- near-interfacial In_i defect in an a-Al2O3/a-InGaZn4O7 stack, 4.5 Å into the amorphous Al2O3 from interface 2, bonded to 6 O at charge +3, bonded to 1 Al + 1 O at charge +1: TASK (remark: one site in one model; a metastable level in HSE06; the same calculation in HSE06 missed its lab check) (+2/+1) charge transition level above the VBM of amorphous InGaZn4O7 2.16 eV
- near-interfacial C_i defect in an a-HfO2/a-InGaZn4O7 stack, 0.4 Å from interface 2 on the a-HfO2 side, q = +4: 3 O neighbours, q = +2: 2 O + 1 Zn neighbours: r²SCAN (remark: one site in one model; one charge is only metastable; not converged with the cell's size; its depth differs with its charge; the same calculation in HSE06 missed its lab check) (+4/+3) charge transition level above the VBM of amorphous InGaZn4O7 3.11 eV, (+4/+2) charge transition level above the VBM of amorphous InGaZn4O7 2.17 eV